1. freestanding (111) film of cubic-phase CeO2 (fluorite, space group Fm-3m) with a thickness of 6 cation layers, 1×2 cell, bare, 1 Hf_Ce per 102 Å² cell, dopants in the middle layers: PBEsol on r2SCAN+rVV10 geometries (remark: not checked against measurements) solution energy (taking up monoclinic HfO2 and giving off fluorite CeO2) 0.746 eV per Hf, absolute value of the change in the vacuum potential jump on dopant incorporation 0.00 eV